rhombohedral PdInSn (space group R3m, No. 160) by DFT-LDA => electronic DOS in a window of about ±0.2 eV centered on the Fermi energy 0.443 states/eV per atom, average Fermi velocity 7.361 10⁵ m/s
PbHgSeTe (space group P2/m) by DFT (PBEsol) => electronic DOS in a window of about ±0.2 eV centered on the Fermi energy 0.279 states/eV per atom
tetragonal Sc5Ag4Al (space group P4/mmm, No. 123), -0.75% biaxial strain parallel to (100) by TM => electronic DOS in a window of about ±0.2 eV centered on the Fermi energy 0.750 states/eV per atom
trigonal CoPtPd2Si5 (space group P3m1, No. 156), +1.5% axial strain in the [0001] direction by r²SCAN+SOC => electronic DOS in a window of about ±0.2 eV centered on the Fermi energy 0.346 states/eV per atom, strain energy 1.210 meV per atom, stress along the uniaxial loading direction (positive for tension) 1.728 GPa
rhombohedral Mg2Lu2Pt3 (space group R-3m, No. 166) by OFR2 => electronic DOS in a window of about ±0.2 eV centered on the Fermi energy 0.490 states/eV per atom
tetragonal Ta4NbGa3 (space group I4/mmm, No. 139) by DFT (PBEsol) => electronic DOS in a window of about ±0.2 eV centered on the Fermi energy 0.482 states/eV per atom
rhombohedral CoAg (space group R-3m, No. 166), biaxially strained by +1.6% in the (0001) plane, cell otherwise fixed by HSE06 hybrid DFT (remark: doubtful: the cells may be in different spin or electronic states, so their differences needn't come from the stated change) => electronic DOS in a window of about ±0.2 eV centered on the Fermi energy 0.284 states/eV per atom, near-EF spin polarization -21.08 %, maximum site-projected spin moment 1.955 μB
Ti5Mo4Ru (space group P4/mmm) by r2SCAN meta-GGA => electronic DOS in a window of about ±0.2 eV centered on the Fermi energy 1.296 states/eV per atom
Mg3In2Ga3 (space group Immm) by r2SCAN meta-GGA => electronic DOS in a window of about ±0.2 eV centered on the Fermi energy 0.370 states/eV per atom
tetragonal Ca5PdAg4 (space group P4/mmm, No. 123) by DFT (PBEsol) => electronic DOS in a window of about ±0.2 eV centered on the Fermi energy 0.594 states/eV per atom
tetragonal RhPt5 (space group P4/mmm, No. 123) by DFT (PBEsol) => electronic DOS in a window of about ±0.2 eV centered on the Fermi energy 1.777 states/eV per atom
HfCr4In3 (space group P4/mmm) by AM05 => electronic DOS in a window of about ±0.2 eV centered on the Fermi energy 0.714 states/eV per atom, near-EF spin polarization -49.64 %, maximum site-projected spin moment 2.857 μB